Relaxed structures from a DFT study of B on S's site in Ge4SeS3 (P-1)

They can include metastable forms and reference structures, such as a clean host or a free molecule. Learned potentials proposed many of the starting structures, and made any amorphous part.

A periodic cell (BGe32S23Se8, charge +5), relaxed in r2SCAN+rVV10 with forces of up to 0.13 eV/Å left:
64
Lattice="2.3529 -11.3034 -0.0003 -11.5463 -0.0593 -0.0006 -3.515 2.8268 -10.6645" pbc="T T T"
Ge -2.314 -1.723 -9.602
Ge -6.872 -7.472 -9.444
Ge -4.488 -4.654 -9.363
Ge -8.063 -1.767 -9.362
Ge -1.026 -7.471 -9.293
Ge -10.266 -4.669 -9.302
Ge -11.43 0.975 -9.343
Ge -5.746 1.028 -9.344
S -9.242 -7.889 -9.06
S -6.913 -5.018 -9.071
S -10.409 -2.242 -9.054
S -4.64 -2.21 -9.124
S -8.119 0.635 -9.075
S -12.658 -5.125 -9.036
S -13.849 0.563 -9.016
S -3.449 -7.853 -8.949
S -9.787 -5.07 -6.962
Se -1.661 -2.284 -6.981
S -10.934 0.586 -6.98
S -5.229 0.626 -7.026
Se -6.459 -7.801 -6.882
S -3.979 -5.039 -6.921
Se -7.535 -2.119 -6.886
Se -0.572 -7.927 -6.805
Ge -4.117 -7.312 -6.837
Ge -5.057 -1.759 -6.776
Ge -9.602 -7.49 -6.698
Ge -1.511 -4.805 -6.69
Ge -7.432 -4.648 -6.652
Ge -10.686 -1.817 -6.689
Ge -8.559 0.921 -6.673
Ge -2.891 0.888 -6.734
Ge -2.673 -1.365 -4.826
Ge -3.579 -7.883 -4.456
Ge -9.82 -9.641 -4.146
Ge -7.774 -6.853 -3.963
Ge -5.146 -3.947 -4.011
Ge -11 -3.727 -3.931
Ge -8.83 -0.946 -3.945
Se -11.14 -6.339 -3.819
Se -11.966 -0.828 -3.806
S -8.644 -3.41 -3.705
Se -6.197 -0.198 -3.748
S -7.526 -9.216 -3.616
Ge -1.981 -6.166 -3.598
S -2.692 -3.941 -3.648
Se -5.285 -6.459 -3.413
B -3.622 -9.6 -3.118
Ge -1.309 -9.872 -2.306
S 0.866 -9.185 -1.756
S -8.213 -6.36 -1.651
S -5.726 -3.488 -1.712
S -9.216 -0.691 -1.564
S -4.444 -9.23 -1.502
S 0.114 -3.49 -1.48
S -3.513 -0.595 -1.501
Ge -8.148 -3.897 -1.381
Ge -6.976 -9.623 -1.275
Ge 0.955 -6.73 -1.333
S -2.17 -6.392 -1.32
Ge -5.853 -1.093 -1.304
Ge -11.605 -1.11 -1.21
Ge -2.244 -3.911 -1.056
Ge -4.503 -6.856 -0.692

A periodic cell (BGe32S23Se8, charge +5), relaxed in HSE06:
64
Lattice="2.3529 -11.3034 -0.0003 -11.5463 -0.0593 -0.0006 -3.515 2.8268 -10.6645" pbc="T T T"
Ge -1.282 -7.126 -9.856
Ge -2.268 -1.751 -9.529
Ge -8.186 -1.732 -9.506
Ge -5.886 0.869 -9.537
Ge -10.331 -4.534 -9.416
Ge -11.427 0.915 -9.386
Ge -4.691 -4.54 -9.341
S -3.555 -7.961 -9.199
Ge -7.019 -7.263 -9.151
S -4.667 -2.259 -9.216
S -9.203 -7.85 -9.145
S -12.756 -4.912 -9.069
S -10.537 -2.15 -9.091
S -13.875 0.59 -9.136
S -8.24 0.685 -9.109
S -6.971 -4.949 -9.008
S -4.027 -5.079 -7.171
S -5.246 0.617 -7.225
Se -0.587 -7.836 -7.144
S -9.884 -4.987 -7.062
Se -7.664 -2.047 -6.989
S -11.01 0.616 -7.003
Se -6.414 -7.788 -6.893
Se -1.794 -2.196 -6.866
Ge -2.887 0.928 -6.851
Ge -3.926 -7.471 -6.777
Ge -1.708 -4.671 -6.801
Ge -5.175 -1.736 -6.759
Ge -9.645 -7.376 -6.727
Ge -10.771 -1.767 -6.692
Ge -8.64 0.909 -6.721
Ge -7.602 -4.513 -6.45
Ge -1.497 -6.653 -4.923
Ge -2.863 -1.464 -4.459
Ge -11.001 -3.745 -4.069
Ge -8.909 -0.992 -4.054
Se -10.764 -6.273 -3.989
Ge -5.128 -4.094 -4.013
Ge -7.571 -6.778 -3.943
Se -6.398 -0.614 -3.9
Ge -10.151 -9.498 -3.819
S -8.65 -3.397 -3.782
Se -4.996 -6.638 -3.712
S -2.743 -3.784 -3.706
Se -12.148 -0.705 -3.745
Ge -3.508 -9.489 -3.569
S -7.799 -9.156 -3.574
S -1.953 -7.14 -1.753
S -5.705 -3.579 -1.727
S -8.018 -6.269 -1.639
S 0.081 -3.463 -1.631
S -9.301 -0.697 -1.649
S -3.782 -0.496 -1.617
S -4.6 -9.36 -1.525
Ge -10.383 -6.37 -1.411
Ge -2.165 -4.222 -1.366
Ge -8.058 -3.865 -1.437
Ge -6.057 -1.2 -1.429
Ge -7.048 -9.66 -1.305
Ge -11.648 -1.139 -1.279
S 0.831 -8.698 -1.246
Ge -4.348 -6.983 -1.193
B -0.949 -8.29 -0.638
Ge -1.659 -10.193 -0.148

A periodic cell (BGe32S23Se8, charge +3), relaxed in HSE06 with forces of up to 0.11 eV/Å left:
64
Lattice="2.3529 -11.3034 -0.0003 -11.5463 -0.0593 -0.0006 -3.515 2.8268 -10.6645" pbc="T T T"
Ge -7.003 -7.354 -9.572
Ge -5.803 0.978 -9.608
Ge -13.687 -1.896 -9.468
Ge -8.114 -1.736 -9.494
Ge -12.426 -7.428 -9.422
Ge -10.312 -4.585 -9.359
Ge -11.433 0.985 -9.421
Ge -4.774 -4.591 -9.228
S -4.593 -2.329 -9.244
S -13.833 0.523 -9.206
S -8.168 0.692 -9.2
S -9.276 -7.863 -9.117
S -3.335 -7.844 -9.141
S -7.021 -4.935 -9.07
S -10.462 -2.179 -9.089
S -12.668 -5.046 -9.012
S -5.185 0.636 -7.274
Se -6.445 -7.759 -7.096
S -4.044 -5.018 -7.102
S -10.968 0.642 -7.067
Se -0.584 -7.86 -6.96
S -9.811 -5.034 -7.013
Se -7.583 -2.069 -6.99
Se -1.761 -2.155 -6.922
Ge -2.82 0.919 -6.892
Ge -5.094 -1.707 -6.812
Ge -8.591 1.017 -6.81
Ge -9.621 -7.447 -6.717
Ge -4.008 -7.391 -6.687
Ge -1.608 -4.679 -6.677
Ge -10.78 -1.742 -6.723
Ge -7.489 -4.584 -6.613
Ge -2.921 -1.256 -4.275
Ge -11.108 -3.921 -4.083
Ge -5.328 -3.845 -4.089
Ge -8.828 -0.944 -4.06
Ge -2.178 -6.96 -3.952
Ge -7.812 -6.725 -4.041
Ge -10.042 -9.581 -3.866
Se -5.248 -6.383 -3.871
Se -11.106 -6.507 -3.822
S -2.909 -3.599 -3.786
S -8.723 -3.401 -3.818
Se -12.034 -0.792 -3.755
Se -6.197 -0.386 -3.837
S -7.711 -9.122 -3.682
Ge -2.998 -9.5 -2.929
S -5.829 -3.519 -1.756
S -2.425 -6.382 -1.651
S -8.152 -6.209 -1.713
S 0.033 -3.564 -1.695
S -9.193 -0.643 -1.677
S -3.496 -0.73 -1.618
B -1.734 -10.349 -1.486
S -4.713 -8.987 -1.453
Ge -8.23 -3.81 -1.488
Ge -7.083 -9.559 -1.361
S 1.333 -8.935 -1.355
Ge -10.494 -6.554 -1.36
Ge -2.357 -3.951 -1.43
Ge -5.965 -1.147 -1.415
Ge -4.825 -6.585 -1.333
Ge -11.533 -1.217 -1.264
Ge -0.567 -9.266 -0.169

A periodic cell (BGe32S23Se8, charge +2, net moment 1 μB), relaxed in HSE06 with forces of up to 0.14 eV/Å left:
64
Lattice="2.3529 -11.3034 -0.0003 -11.5463 -0.0593 -0.0006 -3.515 2.8268 -10.6645" pbc="T T T"
Ge -7.055 -7.374 -9.588
Ge -5.801 0.974 -9.596
Ge -13.675 -1.902 -9.492
Ge -8.104 -1.732 -9.504
Ge -12.431 -7.449 -9.418
Ge -10.298 -4.599 -9.362
Ge -11.465 1.022 -9.438
Ge -4.768 -4.614 -9.268
S -4.579 -2.348 -9.254
S -3.358 -7.85 -9.153
S -13.842 0.518 -9.205
S -8.162 0.692 -9.187
S -9.369 -7.841 -9.097
S -7.021 -4.929 -9.082
S -10.449 -2.184 -9.107
S -12.656 -5.057 -9.025
S -5.176 0.617 -7.266
Se -6.474 -7.741 -7.052
S -4.049 -5.032 -7.128
S -10.978 0.648 -7.085
S -9.811 -5.028 -7.01
Se -1.755 -2.161 -6.969
Se -7.57 -2.071 -6.997
Se -0.624 -7.861 -6.943
Ge -2.812 0.908 -6.877
Ge -5.075 -1.73 -6.805
Ge -8.611 1.035 -6.802
Ge -9.662 -7.446 -6.71
Ge -4.03 -7.398 -6.701
Ge -1.611 -4.676 -6.7
Ge -10.792 -1.741 -6.746
Ge -7.479 -4.588 -6.639
Ge -11.102 -3.937 -4.074
Ge -2.965 -1.183 -4.094
Ge -2.233 -6.98 -3.962
Ge -7.802 -6.727 -4.042
Ge -5.333 -3.822 -4.047
Ge -8.818 -0.945 -4.04
Se -5.241 -6.368 -3.853
Se -6.192 -0.373 -3.854
Ge -10.042 -9.576 -3.834
Se -11.109 -6.517 -3.819
S -2.919 -3.564 -3.77
S -8.719 -3.4 -3.8
Se -12.015 -0.792 -3.772
S -7.704 -9.12 -3.667
Ge -2.951 -9.493 -2.944
S -2.426 -6.384 -1.657
S -8.135 -6.208 -1.711
S 0.026 -3.564 -1.699
S -5.825 -3.491 -1.729
S -3.419 -0.787 -1.677
S -9.181 -0.636 -1.662
B -1.768 -10.393 -1.516
S -4.714 -8.989 -1.465
Ge -8.203 -3.796 -1.47
Ge -10.471 -6.587 -1.364
Ge -2.364 -3.956 -1.427
Ge -5.848 -1.017 -1.403
Ge -7.08 -9.546 -1.343
S 1.376 -8.968 -1.339
Ge -4.821 -6.593 -1.319
Ge -11.533 -1.207 -1.294
Ge -0.6 -9.311 -0.24

A periodic cell (BGe32S23Se8, charge +1), relaxed in HSE06:
64
Lattice="2.3529 -11.3034 -0.0003 -11.5463 -0.0593 -0.0006 -3.515 2.8268 -10.6645" pbc="T T T"
Ge -6.807 -7.353 -9.501
Ge -12.569 -7.467 -9.376
Ge -4.551 -4.609 -9.357
Ge -8.006 -1.751 -9.406
Ge -2.213 -1.792 -9.412
Ge -11.372 1.029 -9.365
Ge -10.305 -4.649 -9.33
Ge -5.656 1.06 -9.253
S -9.144 -7.851 -9.092
S -6.937 -4.977 -9.051
S -10.378 -2.211 -9.072
S -13.764 0.59 -9.097
S -12.697 -5.073 -9.011
S -4.601 -2.175 -9.042
S -8.015 0.681 -8.988
S -3.361 -7.877 -8.95
Se -6.318 -7.762 -7.007
S -9.775 -5.036 -6.98
S -3.999 -5.011 -6.988
S -10.887 0.618 -7.003
Se -0.486 -7.835 -6.925
Se -7.491 -2.149 -6.934
Se -1.723 -2.136 -6.922
S -4.952 0.554 -6.834
Ge -9.548 -7.425 -6.708
Ge -7.412 -4.673 -6.674
Ge -4.955 -1.937 -6.67
Ge -10.754 -1.802 -6.72
Ge -2.52 0.965 -6.734
Ge -8.53 1.055 -6.658
Ge -3.845 -7.374 -6.6
Ge -1.623 -4.681 -6.646
Ge -3.543 -9.923 -4.675
Ge -9.852 -9.6 -4.068
Ge -11.212 -3.982 -3.963
Ge -5.355 -3.866 -3.991
Ge -8.919 -1.199 -4.048
Ge -3.072 -1.085 -3.979
Ge -7.741 -6.76 -3.943
Se -6.378 -0.87 -3.844
Se -12.092 -0.805 -3.752
S -7.498 -9.184 -3.741
Ge -2.204 -6.891 -3.729
Se -11.185 -6.526 -3.72
Se -5.237 -6.369 -3.704
S -8.809 -3.584 -3.688
S -2.973 -3.455 -3.677
B -2.663 -8.881 -3.006
S -4.192 -8.994 -1.835
S 1.087 -9.186 -1.723
S -9.196 -0.708 -1.677
Ge -1.232 -9.601 -1.566
S -8.167 -6.366 -1.6
S -5.837 -3.496 -1.622
S -0.06 -3.493 -1.602
S -3.486 -0.648 -1.607
Ge -6.752 -9.615 -1.511
S -2.433 -6.095 -1.506
Ge 1.009 -6.759 -1.294
Ge -8.238 -3.935 -1.339
Ge -2.484 -3.72 -1.322
Ge -11.582 -1.144 -1.266
Ge -5.877 -1.068 -1.313
Ge -4.715 -6.699 -1.207

A periodic cell (BGe32S23Se8, net moment 1 μB), relaxed in HSE06:
64
Lattice="2.3529 -11.3034 -0.0003 -11.5463 -0.0593 -0.0006 -3.515 2.8268 -10.6645" pbc="T T T"
Ge -6.797 -7.41 -9.437
Ge -1.052 -7.396 -9.369
Ge -2.262 -1.775 -9.423
Ge -8.03 -1.742 -9.407
Ge -11.433 1.032 -9.371
Ge -10.323 -4.645 -9.326
Ge -4.527 -4.62 -9.342
Ge -5.69 1.078 -9.276
S -9.173 -7.852 -9.091
S -6.916 -5.014 -9.051
S -10.4 -2.209 -9.068
S -13.829 0.602 -9.099
S -3.403 -7.851 -8.964
S -12.714 -5.062 -8.994
S -4.634 -2.177 -9.041
S -8.05 0.685 -9.003
S -9.771 -5.039 -6.985
S -4.014 -5.001 -6.961
S -10.97 0.633 -7.018
Se -6.331 -7.79 -6.928
Se -0.518 -7.821 -6.915
Se -7.513 -2.156 -6.932
Se -1.762 -2.128 -6.931
S -5.007 0.584 -6.872
Ge -9.572 -7.434 -6.714
Ge -7.404 -4.681 -6.69
Ge -4.984 -1.886 -6.668
Ge -10.805 -1.77 -6.715
Ge -2.582 0.965 -6.732
Ge -3.85 -7.379 -6.596
Ge -1.644 -4.666 -6.619
Ge -8.573 1.006 -6.637
Ge -3.694 -9.824 -4.678
Ge -9.861 -9.569 -4.029
Ge -5.372 -3.851 -3.973
Ge -8.891 -1.206 -4.024
Ge -7.71 -6.77 -3.949
Ge -11.195 -3.977 -3.948
Ge -3.128 -1.036 -3.936
Ge -2.187 -6.898 -3.77
Se -6.371 -0.856 -3.82
Se -12.124 -0.784 -3.761
S -7.483 -9.191 -3.742
Se -11.142 -6.507 -3.721
Se -5.211 -6.367 -3.697
S -8.799 -3.592 -3.662
S -3.001 -3.421 -3.677
B -2.591 -8.923 -3.092
S -4.141 -9.023 -1.878
S 1.128 -9.179 -1.709
S -9.208 -0.698 -1.66
S -8.139 -6.375 -1.6
S -5.834 -3.508 -1.602
S -0.082 -3.471 -1.599
S -3.497 -0.633 -1.584
Ge -6.707 -9.601 -1.522
Ge -1.272 -9.532 -1.491
S -2.411 -6.105 -1.521
Ge 1.038 -6.777 -1.301
Ge -8.225 -3.951 -1.319
Ge -2.507 -3.729 -1.325
Ge -11.607 -1.114 -1.284
Ge -5.876 -1.065 -1.305
Ge -4.675 -6.744 -1.21

A periodic cell (BGe32S23Se8, charge -1), relaxed in HSE06:
64
Lattice="2.3529 -11.3034 -0.0003 -11.5463 -0.0593 -0.0006 -3.515 2.8268 -10.6645" pbc="T T T"
Ge -6.839 -7.471 -9.489
Ge -13.798 -1.754 -9.537
Ge -11.521 0.979 -9.516
Ge -10.25 -4.705 -9.38
Ge -4.495 -4.606 -9.431
Ge -7.985 -1.812 -9.423
Ge -1.036 -7.52 -9.345
S -13.856 0.604 -9.29
Ge -5.584 0.995 -9.234
S -9.218 -7.898 -9.127
S -12.616 -5.15 -9.06
S -6.876 -5.048 -9.13
S -10.359 -2.282 -9.114
S -4.625 -2.166 -9.115
S -8.001 0.601 -9.058
S -3.392 -7.905 -9.026
S -3.968 -5.026 -7.061
S -10.956 0.589 -7.136
Se -6.329 -7.826 -6.985
S -9.686 -5.12 -7.046
Se -7.473 -2.194 -6.954
Se -1.767 -2.069 -7.029
S -5.16 0.6 -6.855
Se -0.54 -7.754 -6.834
Ge -9.556 -7.538 -6.75
Ge -7.327 -4.722 -6.761
Ge -10.819 -1.776 -6.77
Ge -3.814 -7.419 -6.677
Ge -1.616 -4.601 -6.699
Ge -4.939 -1.793 -6.731
Ge -8.605 0.945 -6.717
Ge -3.338 1.443 -5.496
Ge -9.867 -9.635 -4.071
Ge -2.992 -1.133 -4.056
Ge -3.952 -9.586 -3.972
Ge -1.796 -6.965 -3.997
Ge -7.605 -6.858 -4.043
Ge -11.078 -3.897 -4.029
Ge -5.248 -3.934 -4.032
Ge -8.88 -1.149 -4.016
B -1.929 -9.063 -3.834
Se -5.11 -6.458 -3.773
Se -10.941 -6.413 -3.798
Se -6.38 -0.762 -3.799
S -7.476 -9.247 -3.731
S -8.702 -3.55 -3.717
S -2.88 -3.557 -3.738
Se -12.092 -0.803 -3.715
S 1.065 -9.172 -1.779
S -3.512 -0.577 -1.763
Ge -1.393 -9.437 -1.704
S -8.042 -6.407 -1.689
S -2.257 -6.352 -1.67
S -5.746 -3.553 -1.683
S 0.027 -3.589 -1.659
S -4.595 -9.235 -1.638
S -9.187 -0.73 -1.635
Ge -6.99 -9.613 -1.382
Ge -8.13 -3.989 -1.382
Ge -2.368 -3.936 -1.389
Ge -10.423 -6.857 -1.323
Ge -4.614 -6.819 -1.286
Ge -5.809 -1.122 -1.329
Ge -11.483 -1.281 -1.072

A periodic cell (BGe32S23Se8, charge -3), relaxed in HSE06:
64
Lattice="2.3529 -11.3034 -0.0003 -11.5463 -0.0593 -0.0006 -3.515 2.8268 -10.6645" pbc="T T T"
Ge -6.86 -7.446 -9.504
Ge -2.268 -1.658 -9.469
Ge -10.303 -4.646 -9.399
Ge -4.503 -4.581 -9.437
Ge -8.021 -1.783 -9.429
Ge -11.55 0.986 -9.444
Ge -1.044 -7.449 -9.343
S -13.873 0.623 -9.197
Ge -5.594 0.994 -9.202
S -9.238 -7.888 -9.097
S -12.663 -5.05 -9.096
S -6.884 -5.029 -9.118
S -10.396 -2.233 -9.101
S -4.647 -2.145 -9.081
S -8.053 0.608 -9.095
S -3.398 -7.886 -9.016
S -9.713 -5.057 -7.061
S -3.956 -5.031 -7.061
S -10.945 0.612 -7.085
Se -6.314 -7.833 -6.988
Se -1.786 -2.075 -6.978
Se -0.578 -7.642 -6.87
Se -7.527 -2.193 -6.947
S -5.305 0.634 -6.869
Ge -7.36 -4.704 -6.763
Ge -9.637 -7.469 -6.731
Ge -3.809 -7.418 -6.676
Ge -1.594 -4.637 -6.695
Ge -10.849 -1.748 -6.74
Ge -5.011 -1.711 -6.704
Ge -8.552 0.943 -6.725
Ge -3.228 1.399 -5.387
Ge -3.947 -9.468 -4.03
Ge -1.925 -6.959 -4.03
Ge -7.659 -6.81 -3.986
Ge -11.071 -3.95 -3.987
Ge -5.305 -3.886 -3.974
Ge -8.809 -1.141 -3.975
Ge -9.938 -9.545 -3.896
Ge -3.1 -1.069 -3.874
B -1.895 -9.061 -3.76
Se -10.911 -6.439 -3.771
Se -5.138 -6.425 -3.765
S -7.53 -9.194 -3.695
S -8.706 -3.543 -3.657
S -2.952 -3.49 -3.684
Se -12.149 -0.75 -3.683
Se -6.33 -0.78 -3.748
Ge -1.402 -9.432 -1.758
S -4.628 -9.184 -1.606
S 1.103 -9.153 -1.612
S -8.042 -6.38 -1.617
S -2.307 -6.3 -1.634
S -5.768 -3.565 -1.606
S -0.021 -3.544 -1.638
S -9.218 -0.696 -1.617
S -3.505 -0.618 -1.588
Ge -6.997 -9.566 -1.353
Ge -10.446 -6.824 -1.303
Ge -4.649 -6.787 -1.271
Ge -8.149 -3.973 -1.314
Ge -2.425 -3.915 -1.347
Ge -5.834 -1.119 -1.286
Ge -11.549 -1.214 -1.147

A periodic cell (BGe32S23Se8, charge -2, net moment 1 μB), relaxed in HSE06:
64
Lattice="2.3529 -11.3034 -0.0003 -11.5463 -0.0593 -0.0006 -3.515 2.8268 -10.6645" pbc="T T T"
Ge -6.863 -7.448 -9.476
Ge -2.275 -1.658 -9.488
Ge -11.551 0.995 -9.461
Ge -10.292 -4.657 -9.379
Ge -4.514 -4.577 -9.422
Ge -8.018 -1.782 -9.413
Ge -1.051 -7.468 -9.33
S -13.879 0.628 -9.222
Ge -5.597 1.007 -9.197
S -9.241 -7.88 -9.097
S -12.654 -5.081 -9.067
S -6.894 -5.027 -9.109
S -10.394 -2.239 -9.095
S -4.651 -2.141 -9.084
S -8.039 0.618 -9.061
S -3.406 -7.882 -9.005
S -10.964 0.617 -7.091
Se -6.333 -7.815 -6.966
S -9.718 -5.067 -7.043
S -3.976 -5.015 -7.049
Se -1.793 -2.056 -6.987
Se -7.517 -2.177 -6.937
Se -0.573 -7.682 -6.837
S -5.246 0.631 -6.84
Ge -9.611 -7.482 -6.726
Ge -3.822 -7.404 -6.663
Ge -7.362 -4.696 -6.749
Ge -1.62 -4.598 -6.689
Ge -10.848 -1.747 -6.741
Ge -4.99 -1.742 -6.702
Ge -8.594 0.957 -6.708
Ge -3.287 1.424 -5.455
Ge -9.909 -9.566 -3.961
Ge -3.95 -9.525 -3.992
Ge -1.855 -6.958 -4.001
Ge -7.64 -6.821 -3.995
Ge -11.085 -3.909 -3.994
Ge -5.287 -3.899 -3.985
Ge -8.857 -1.134 -3.98
Ge -3.067 -1.097 -3.944
B -1.904 -9.064 -3.779
Se -10.936 -6.414 -3.773
Se -5.134 -6.427 -3.752
Se -6.366 -0.757 -3.758
S -7.509 -9.206 -3.692
S -8.714 -3.535 -3.671
S -2.925 -3.519 -3.692
Se -12.137 -0.76 -3.687
Ge -1.412 -9.42 -1.712
S 1.077 -9.153 -1.671
S -3.519 -0.587 -1.653
S -4.611 -9.198 -1.61
S -8.056 -6.38 -1.634
S -2.287 -6.317 -1.636
S -0.007 -3.551 -1.635
S -5.769 -3.544 -1.627
S -9.22 -0.7 -1.613
Ge -2.405 -3.919 -1.351
Ge -6.995 -9.577 -1.349
Ge -10.449 -6.829 -1.296
Ge -4.637 -6.794 -1.262
Ge -8.151 -3.968 -1.329
Ge -5.833 -1.106 -1.288
Ge -11.54 -1.226 -1.113

A periodic cell (BGe32S23Se8, charge +4, net moment 1 μB), relaxed in HSE06:
64
Lattice="2.3529 -11.3034 -0.0003 -11.5463 -0.0593 -0.0006 -3.515 2.8268 -10.6645" pbc="T T T"
Ge -1.459 -6.917 -10.095
Ge -8.185 -1.755 -9.468
Ge -2.245 -1.758 -9.48
Ge -5.865 0.944 -9.523
Ge -10.434 -4.539 -9.373
Ge -11.474 0.984 -9.383
Ge -4.764 -4.501 -9.265
S -3.597 -7.864 -9.201
S -4.69 -2.219 -9.182
S -9.246 -7.836 -9.132
Ge -7.055 -7.269 -9.136
S -13.868 0.628 -9.133
S -8.207 0.661 -9.057
S -7.048 -4.953 -8.965
S -12.838 -4.832 -9.012
S -10.543 -2.141 -9.036
S -5.235 0.657 -7.187
S -4.099 -5.005 -7.112
Se -0.624 -7.832 -7.042
S -9.937 -4.975 -6.995
Se -7.645 -2.072 -6.956
Se -6.392 -7.816 -6.89
S -10.923 0.605 -6.909
Ge -3.927 -7.376 -6.762
Se -1.833 -2.141 -6.849
Ge -2.864 0.962 -6.831
Ge -9.728 -7.346 -6.659
Ge -1.732 -4.673 -6.653
Ge -5.153 -1.71 -6.732
Ge -8.487 0.909 -6.651
Ge -10.817 -1.846 -6.626
Ge -7.625 -4.544 -6.417
Ge -9.571 -9.753 -4.711
Ge -1.626 -7.127 -4.666
Ge -2.867 -1.328 -4.386
Ge -3.882 -9.484 -4.064
Ge -11.071 -3.908 -4.077
Ge -8.816 -1.1 -4.057
Ge -7.517 -6.798 -3.979
Ge -5.169 -3.95 -3.972
Se -10.828 -6.454 -3.922
Se -6.31 -0.71 -3.866
S -7.435 -9.207 -3.769
S -8.701 -3.513 -3.769
Se -12.031 -0.831 -3.836
Se -4.969 -6.466 -3.731
S -2.803 -3.642 -3.643
S -4.475 -9.337 -1.737
S -5.747 -3.564 -1.662
S -9.223 -0.739 -1.665
S -1.976 -6.947 -1.639
S -7.962 -6.369 -1.641
S 0.064 -3.463 -1.633
S -3.728 -0.567 -1.489
Ge -6.891 -9.665 -1.414
Ge -10.346 -6.393 -1.402
Ge -8.087 -3.957 -1.42
Ge -6.032 -1.183 -1.373
Ge -2.185 -4.145 -1.291
Ge -11.588 -1.111 -1.327
S 0.696 -8.666 -1.237
Ge -4.407 -6.992 -1.247
B -1.016 -8.193 -0.561
Ge -1.725 -10.137 -0.178

A periodic cell (BGe32S23Se8, charge -1, net moment 2 μB), relaxed in HSE06:
64
Lattice="2.3529 -11.3034 -0.0003 -11.5463 -0.0593 -0.0006 -3.515 2.8268 -10.6645" pbc="T T T"
Ge -6.827 -7.46 -9.496
Ge -13.785 -1.785 -9.54
Ge -11.493 0.966 -9.511
Ge -1.043 -7.505 -9.374
Ge -10.248 -4.698 -9.39
Ge -4.497 -4.612 -9.44
Ge -7.978 -1.812 -9.43
S -13.839 0.578 -9.292
Ge -5.593 0.995 -9.254
S -9.2 -7.906 -9.14
S -12.621 -5.138 -9.084
S -6.881 -5.041 -9.13
S -10.349 -2.279 -9.112
S -4.619 -2.186 -9.124
S -8.007 0.599 -9.08
S -3.396 -7.903 -9.049
S -9.694 -5.113 -7.058
S -3.965 -5.032 -7.082
S -10.952 0.587 -7.134
Se -6.323 -7.834 -6.996
Se -7.474 -2.198 -6.955
Se -1.755 -2.102 -7.031
Se -0.526 -7.761 -6.88
S -5.191 0.597 -6.882
Ge -9.557 -7.53 -6.762
Ge -7.335 -4.723 -6.766
Ge -10.815 -1.778 -6.764
Ge -3.818 -7.423 -6.705
Ge -1.605 -4.642 -6.723
Ge -4.949 -1.787 -6.732
Ge -8.586 0.936 -6.726
Ge -3.362 1.434 -5.481
Ge -9.893 -9.655 -3.986
Ge -4.014 -9.524 -4.033
Ge -1.843 -6.944 -3.973
Ge -7.657 -6.829 -4.034
Ge -11.058 -3.94 -4.024
Ge -5.289 -3.879 -4.023
Ge -8.828 -1.154 -4.003
Ge -2.956 -1.105 -3.982
B -1.959 -9.049 -3.788
Se -10.924 -6.46 -3.816
Se -5.146 -6.414 -3.785
Se -6.333 -0.757 -3.795
S -7.539 -9.23 -3.737
S -8.691 -3.559 -3.709
S -2.909 -3.494 -3.739
Se -12.055 -0.823 -3.69
Ge -1.348 -9.472 -1.768
S -4.625 -9.191 -1.678
S 1.106 -9.188 -1.695
S -8.044 -6.403 -1.67
S -2.299 -6.325 -1.684
S -5.752 -3.554 -1.667
S 0.037 -3.626 -1.653
S -3.471 -0.628 -1.705
S -9.146 -0.731 -1.621
Ge -6.992 -9.609 -1.376
Ge -8.135 -3.986 -1.37
Ge -2.368 -3.911 -1.379
Ge -10.431 -6.846 -1.329
Ge -4.659 -6.793 -1.303
Ge -5.807 -1.12 -1.333
Ge -11.422 -1.324 -1.01

A periodic cell (BGe32S23Se8, charge -1), relaxed in HSE06:
64
Lattice="2.3529 -11.3034 -0.0003 -11.5463 -0.0593 -0.0006 -3.515 2.8268 -10.6645" pbc="T T T"
Ge -6.843 -7.462 -9.494
Ge -13.793 -1.772 -9.54
Ge -11.502 0.974 -9.52
Ge -1.047 -7.523 -9.355
Ge -10.249 -4.715 -9.386
Ge -4.501 -4.609 -9.437
Ge -7.98 -1.81 -9.432
S -13.845 0.593 -9.303
Ge -5.591 1 -9.248
S -9.219 -7.906 -9.121
S -12.618 -5.16 -9.065
S -6.883 -5.042 -9.121
S -10.355 -2.289 -9.112
S -4.62 -2.171 -9.104
S -7.999 0.606 -9.058
S -3.398 -7.903 -9.035
S -3.969 -5.022 -7.063
S -10.96 0.585 -7.141
Se -6.338 -7.827 -6.988
S -9.694 -5.128 -7.045
Se -7.473 -2.194 -6.958
Se -1.767 -2.066 -7.032
S -5.141 0.602 -6.86
Se -0.538 -7.768 -6.834
Ge -7.332 -4.724 -6.758
Ge -10.818 -1.779 -6.766
Ge -9.553 -7.547 -6.743
Ge -3.827 -7.414 -6.681
Ge -1.616 -4.602 -6.701
Ge -4.938 -1.796 -6.72
Ge -8.607 0.946 -6.716
Ge -1.028 -9.829 -5.47
Ge -9.876 -9.651 -4.056
Ge -3.982 -9.569 -4.009
Ge -1.804 -6.944 -4.017
Ge -7.622 -6.848 -4.033
Ge -11.062 -3.902 -4.026
Ge -5.254 -3.916 -4.026
Ge -8.857 -1.157 -4.013
Ge -2.968 -1.126 -4.048
B -1.947 -9.043 -3.816
Se -10.932 -6.418 -3.798
Se -5.122 -6.446 -3.786
Se -6.361 -0.761 -3.802
S -7.496 -9.239 -3.729
S -8.684 -3.559 -3.717
S -2.881 -3.548 -3.74
Se -12.077 -0.808 -3.708
S 1.06 -9.17 -1.774
S -3.511 -0.578 -1.766
Ge -1.394 -9.441 -1.716
S -8.042 -6.408 -1.677
S -2.27 -6.349 -1.676
S -5.738 -3.552 -1.674
S 0.044 -3.605 -1.657
S -4.611 -9.22 -1.647
S -9.165 -0.736 -1.633
Ge -6.99 -9.617 -1.38
Ge -8.123 -3.988 -1.377
Ge -2.356 -3.939 -1.392
Ge -10.431 -6.856 -1.324
Ge -4.634 -6.809 -1.303
Ge -5.809 -1.117 -1.335
Ge -11.442 -1.309 -1.022
